Computed values

Within harmonic transition-state theory on rev-vdW-DF2, the dissociation of adsorbed (CH₃)₂NNH₂ to adsorbed N(CH₃)₂ and NH₂ on the Ru(0001) surface with C₂H₅ preadsorbed at a coverage of 4.9 nm⁻² (lateral cell area: 1.02 nm²) (remark: this method missed its lab check on clean surfaces' barriers; the layer has a lower arrangement that the search missed; the barrier may be too high, as the path starts above the reactants' lowest state; the search may have missed a lower arrangement of the layer; may be too fast, as any rise to the separated fragments isn't counted) is found to have a log10 kf(200 °C) in s⁻¹ of 4.9, a log10 kf(300 °C) in s⁻¹ of 6.2 and a log10 kf(400 °C) in s⁻¹ of 7.1.

O₂* → 2 O* on MeCp-precovered Rh(111) (1.9 MeCp nm⁻²) (lateral cell area: 1.57 nm²) was studied in harmonic transition-state theory on rev-vdW-DF2 (remark: this method missed its lab check on clean surfaces' barriers), where its log10 kf(200 °C) in s⁻¹ equals 12.5, its log10 kf(300 °C) in s⁻¹ equals 12.6, its log10 kf(400 °C) in s⁻¹ equals 12.7 and its log10 of the reverse rate coefficient in s⁻¹ per surface site at 300 °C, for unit coverages of the reacting species equals -9.1.

Within harmonic transition-state theory on rev-vdW-DF2, cleavage of hydrogen from surface-bound CH₃CH(CH₃)CH₃, with CH₃CH(CH₂)CH₃ and H both staying adsorbed, on Ni₂Al₃(101̄1) terminated by aluminum (remark: this method missed its lab check on barriers) is found to have a log10 kf(200 °C) in s⁻¹ of 1.0, a log10 kf(300 °C) in s⁻¹ of 2.9, a log10 kf(400 °C) in s⁻¹ of 4.3, a log10 of the reverse rate coefficient in s⁻¹ per surface site at 300 °C, for unit coverages of the reacting species of -0.7 and a log10 of the fraction of gas-phase collisions with the surface that lead to reaction at 300 °C of -9.0.

Within harmonic transition-state theory on optB88-vdW//rev-vdW-DF2, the reaction Ir(EtCp)(cod)* → Ir(cyclo[C(CHCH3)CHCHCHCH])(cod)* + H* on Ir(211) precovered with 7.7 O per nm² (1.82 nm² cell, cod: 1,5-cyclooctadiene) (remark: the same calculation in rev-vdW-DF2 missed its lab check on clean surfaces' barriers; may be too fast, as any rise to the separated fragments isn't counted) is found to have a log10 kf(200 °C) in s⁻¹ of 0.4, a log10 kf(300 °C) in s⁻¹ of 2.6 and a log10 kf(400 °C) in s⁻¹ of 4.2.

Within harmonic transition-state theory on optB88-vdW//rev-vdW-DF2, hydrogen loss from adsorbed SiH₃CH₃ (SiH₃CH₃* → SiH₂CH₃* + H*) on the Mo/Si-terminated (110) slab of tetragonal MoSi₂ (remark: the same calculation in rev-vdW-DF2 missed its lab check on barriers; an earlier saddle may be higher) is found to have a log10 kf(200 °C) in s⁻¹ of 12.7, a log10 kf(300 °C) in s⁻¹ of 12.7, a log10 kf(400 °C) in s⁻¹ of 12.8, a log10 of the reverse rate coefficient in s⁻¹ per surface site at 300 °C, for unit coverages of the reacting species of 12.4 and a log10 of the fraction of gas-phase collisions with the surface that lead to reaction at 300 °C of 0.0.

Within harmonic transition-state theory on rev-vdW-DF2, the reaction Al(CH3)3Br* + ZrBr3* → Al(CH3)2Br* + Zr(CH3)Br3* on Al-terminated D023-ZrAl3(110) (remark: this method missed its lab check on barriers; the saddle is only one stage's, and another may be higher; DFT didn't follow the whole path) is found to have a log10 of the forward rate coefficient in s⁻¹ per surface site at 200 °C, for unit coverages of the reactants of 9.0, a log10 of the forward rate coefficient in s⁻¹ per surface site at 300 °C, for unit coverages of the reactants of 9.3, a log10 of the forward rate coefficient in s⁻¹ per surface site at 400 °C, for unit coverages of the reactants of 9.6 and a log10 of the reverse rate coefficient in s⁻¹ per surface site at 300 °C, for unit coverages of the reacting species of 2.4.

the elementary step AlH(CH₃)₂* → Al(CH₃)₂* + H* on the Al termination of RuAl(100) at 5.6 nm⁻² Cl precoverage (lateral cell area: 1.07 nm²) was studied in harmonic transition-state theory on RPBE//rev-vdW-DF2 (remark: the barrier may be too high, as the path starts above the reactants' lowest state; the search may have missed a lower arrangement of the layer), where its log10 kf(200 °C) in s⁻¹ equals 5.1, its log10 kf(300 °C) in s⁻¹ equals 6.7, its log10 kf(400 °C) in s⁻¹ equals 7.7, its log10 of the reverse rate coefficient in s⁻¹ per surface site at 300 °C, for unit coverages of the reacting species equals 4.7 and its log10 γ (reaction probability per gas-phase collision with the surface, no blocking by the layer, 300 °C) equals -5.2.

Within harmonic transition-state theory on r2SCAN+rVV10//rev-vdW-DF2, adsorbed TiF₄ reacting with adsorbed Al to give adsorbed TiF₃ plus adsorbed AlF on the Al-terminated (110) surface of Al₃Ti precovered with 17.1 Al per nm² (lateral cell area: 1.4 nm²) (remark: the same calculation in rev-vdW-DF2 missed its lab check on clean surfaces' barriers; the surface itself rearranges; the layer rearranges into a higher form than its reference, and a lower one may exist; a structure isn't fully relaxed; the barrier may be too low, as DFT didn't follow the whole path; DFT didn't follow the whole path; may be too fast, as any rise to the separated fragments isn't counted) is found to have a log10 of the forward rate coefficient in s⁻¹ per surface site at 200 °C, for unit coverages of the reactants of 11.4, a log10 of the forward rate coefficient in s⁻¹ per surface site at 300 °C, for unit coverages of the reactants of 11.6 and a log10 of the forward rate coefficient in s⁻¹ per surface site at 400 °C, for unit coverages of the reactants of 11.7.

Within harmonic transition-state theory on r2SCAN+rVV10//rev-vdW-DF2, the decomposition of surface-bound CCHCHCC to surface-bound CHCC and CHC on silicon-terminated Mo₅Si₃(110) (remark: the same calculation in rev-vdW-DF2 missed its lab check on barriers) is found to have a log10 kf(200 °C) in s⁻¹ of -6.9, a log10 kf(300 °C) in s⁻¹ of -3.4, a log10 kf(400 °C) in s⁻¹ of -0.9 and a log10 of the reverse rate coefficient in s⁻¹ per surface site at 300 °C, for unit coverages of the reacting species of 1.3.

the reaction AlCl3* → AlCl2* + Cl* on Al-terminated θ-CuAl2(001) precovered with 2.2 hfac per nm² (1.83 nm² cell, hfac: hexafluoroacetylacetonate) was studied in harmonic transition-state theory on r2SCAN+rVV10//rev-vdW-DF2 (remark: the same calculation in rev-vdW-DF2 missed its lab check on clean surfaces' barriers; the layer rearranges into a lower form than its reference; the surface itself rearranges; counts from the reactant's rearranged layer; the search may have missed a lower arrangement of the layer; may be too fast, as any rise to the separated fragments isn't counted), where its log10 kf(200 °C) in s⁻¹ equals 7.1, its log10 kf(300 °C) in s⁻¹ equals 8.1 and its log10 kf(400 °C) in s⁻¹ equals 8.8.

Within harmonic transition-state theory on r2SCAN+rVV10//rev-vdW-DF2, the reaction Ni(CH2CHCH2)(Cp)* → Ni(CH2CHCH)(Cp)* + H* on Ni-terminated δ-Ni2Si(100) (axes b < a < c) (remark: the same calculation in rev-vdW-DF2 missed its lab check on barriers; an adsorbate's ring lies on the surface, and has nearly left its metal) is found to have a log10 kf(200 °C) in s⁻¹ of 9.6, a log10 kf(300 °C) in s⁻¹ of 10.1, a log10 kf(400 °C) in s⁻¹ of 10.5 and a log10 of the reverse rate coefficient in s⁻¹ per surface site at 300 °C, for unit coverages of the reacting species of 10.1.

Within harmonic transition-state theory on RPBE//rev-vdW-DF2, the reaction Co(CO)3(NO)* → Co(CO)2(NO)* + CO* on Si-terminated CoSi2(111) precovered with 2.7 N(CH3)2 per nm² (1.12 nm² cell) (remark: DFT didn't follow the whole path; may be too fast, as any rise to the separated fragments isn't counted; the reactant is unbound in this method, so this means little) is found to have a log10 kf(200 °C) in s⁻¹ of -4.5, a log10 kf(300 °C) in s⁻¹ of -1.9 and a log10 kf(400 °C) in s⁻¹ of 0.0.

Within harmonic transition-state theory on rev-vdW-DF2, the dissociation of adsorbed Si₃H₈ into adsorbed SiH₃SiH₂SiH₂ and adsorbed H on the Si-terminated (011) surface of PtSi (b < a < c setting) precovered with 5.1 F per nm² (lateral cell area: 1.58 nm²) (remark: this method missed its lab check on clean surfaces' barriers; it may split as it lands) is found to have a log10 kf(200 °C) in s⁻¹ of 8.1, a log10 kf(300 °C) in s⁻¹ of 8.8 and a log10 kf(400 °C) in s⁻¹ of 9.2.

Within harmonic transition-state theory on RPBE//rev-vdW-DF2, the reaction AlH(iPr-amd)* → AlH* + iPr-amd* on Co(0001) (iPr-amd: N,N'-diisopropylacetamidinate) is found to have a log10 kf(200 °C) in s⁻¹ of 6.1, a log10 kf(300 °C) in s⁻¹ of 7.2 and a log10 kf(400 °C) in s⁻¹ of 8.1.

Within harmonic transition-state theory on RPBE//rev-vdW-DF2, the reaction AlCpCl* → Al(Cp)* + Cl* on Al/Cu-terminated η2-CuAl(001) (axes b < c < a) is found to have a log10 kf(200 °C) in s⁻¹ of 10.4, a log10 kf(300 °C) in s⁻¹ of 10.8, a log10 kf(400 °C) in s⁻¹ of 11.0 and a log10 of the reverse rate coefficient in s⁻¹ per surface site at 300 °C, for unit coverages of the reacting species of 9.2.

the reaction MoO2(acac)2* + O* → MoO2(CH3C(O)CHC(CH2)O)(acac)* + OH* on Mo(111) (acac: acetylacetonate) was studied in harmonic transition-state theory on RPBE//rev-vdW-DF2, where its log10 of the forward rate coefficient in s⁻¹ per surface site at 200 °C, for unit coverages of the reactants equals 5.6, its log10 of the forward rate coefficient in s⁻¹ per surface site at 300 °C, for unit coverages of the reactants equals 6.9, its log10 of the forward rate coefficient in s⁻¹ per surface site at 400 °C, for unit coverages of the reactants equals 7.8 and its log10 of the reverse rate coefficient in s⁻¹ per surface site at 300 °C, for unit coverages of the reacting species equals 6.2.

Within harmonic transition-state theory on optB88-vdW//rev-vdW-DF2, N(CH₃)₂ ligand loss, Al(N(CH₃)₂)2(C5H4Et)(ads) → Al(N(CH₃)₂)(C5H4Et)(ads) + N(CH₃)₂(ads), on the mixed Al/Ir-terminated IrAl(110) surface (remark: the same calculation in rev-vdW-DF2 missed its lab check on barriers; an adsorbate's ring lies on the surface, and has nearly left its metal) is found to have a log10 kf(200 °C) in s⁻¹ of 1.7, a log10 kf(300 °C) in s⁻¹ of 3.7, a log10 kf(400 °C) in s⁻¹ of 5.1 and a log10 of the reverse rate coefficient in s⁻¹ per surface site at 300 °C, for unit coverages of the reacting species of 3.2.

the dissociation of adsorbed SiHN(CH₃)₂ into adsorbed SiN(CH₃)₂ and H on the Si/Ti-terminated Ti₅Si₃(0001) surface was studied in harmonic transition-state theory on RPBE//rev-vdW-DF2 (remark: the program warned about an electronic state; the barrier may be too low, as DFT didn't follow the whole path), where its log10 kf(200 °C) in s⁻¹ equals 5.6, its log10 kf(300 °C) in s⁻¹ equals 7.0, its log10 kf(400 °C) in s⁻¹ equals 7.9 and its log10 of the reverse rate coefficient in s⁻¹ per surface site at 300 °C, for unit coverages of the reacting species equals 1.6.

Within harmonic transition-state theory on optB88-vdW//rev-vdW-DF2, the W(CH₃)₆* → W(CH₂)(CH₃)₅* + H* step on Si-terminated t-WSi₂(112) at a N(CH₃)₂ precoverage of 3.2 nm⁻² (lateral cell area: 1.24 nm²) (remark: the same calculation in rev-vdW-DF2 missed its lab check on clean surfaces' barriers; may be too fast, as any rise to the separated fragments isn't counted) is found to have a log10 kf(200 °C) in s⁻¹ of 0.1, a log10 kf(300 °C) in s⁻¹ of 2.4, a log10 kf(400 °C) in s⁻¹ of 4.0 and a log10 γ (reaction probability per gas-phase collision with the surface, no blocking by the layer, 300 °C) of -7.6.

the reaction cyclo[C(CH3)(SiH3)CHCHCHCH]* → (MeCp)* + SiH3* on Si-terminated ZrSi2(021) (axes c < a < b) was studied in harmonic transition-state theory on optB88-vdW//rev-vdW-DF2 (remark: the same calculation in rev-vdW-DF2 missed its lab check on barriers), where its log10 kf(200 °C) in s⁻¹ equals 7.0, its log10 kf(300 °C) in s⁻¹ equals 8.1, its log10 kf(400 °C) in s⁻¹ equals 8.9, its log10 of the reverse rate coefficient in s⁻¹ per surface site at 300 °C, for unit coverages of the reacting species equals -3.6 and its log10 of the fraction of gas-phase collisions with the surface that lead to reaction at 300 °C equals -1.1.

Within harmonic transition-state theory on r2SCAN+rVV10//rev-vdW-DF2, the reaction SiBr2N(CH3)2* → SiBrN(CH3)2* + Br* on Sc/Si-terminated ScSi(010) (axes c < a < b) (remark: the same calculation in rev-vdW-DF2 missed its lab check on barriers; a reactant or product has no intact minimum; further bonds break past the saddle) is found to have a log10 kf(200 °C) in s⁻¹ of 11.1, a log10 kf(300 °C) in s⁻¹ of 11.4 and a log10 kf(400 °C) in s⁻¹ of 11.6.

the reaction SiH3N(CH3)2* → SiH2N(CH3)2* + H* on Si-terminated NbSi2(10-12) precovered with 3.9 CH3O per nm² (1.53 nm² cell) was studied in harmonic transition-state theory on rev-vdW-DF2 (remark: this method missed its lab check on clean surfaces' barriers; an adsorbed state may be short-lived; the layer rearranges into a higher form than its reference, and a lower one may exist; may be too fast, as any rise to the separated fragments isn't counted), where its log10 kf(200 °C) in s⁻¹ equals 12.2, its log10 kf(300 °C) in s⁻¹ equals 12.3 and its log10 kf(400 °C) in s⁻¹ equals 12.5.

the elementary step Al(CH₃)* → Al* + CH₃* on the (111) surface of platinum was studied in harmonic transition-state theory on rev-vdW-DF2 (remark: this method missed its lab check on barriers; a much lower path may exist), where its log10 kf(200 °C) in s⁻¹ equals 0.0, its log10 kf(300 °C) in s⁻¹ equals 2.0, its log10 kf(400 °C) in s⁻¹ equals 3.5 and its log10 of the reverse rate coefficient in s⁻¹ per surface site at 300 °C, for unit coverages of the reacting species equals 7.4.

Within harmonic transition-state theory on RPBE//rev-vdW-DF2, the reaction Ni(CH3N(CH3)CH2CHN(CH3)CH3)* → Ni* + CH3N(CH3)CH2CHN(CH3)CH3* on Ni/Si-terminated NiSi(010) (axes b < a < c) is found to have a log10 kf(200 °C) in s⁻¹ of 8.5, a log10 kf(300 °C) in s⁻¹ of 9.6, a log10 kf(400 °C) in s⁻¹ of 10.3 and a log10 of the reverse rate coefficient in s⁻¹ per surface site at 300 °C, for unit coverages of the reacting species of 11.5.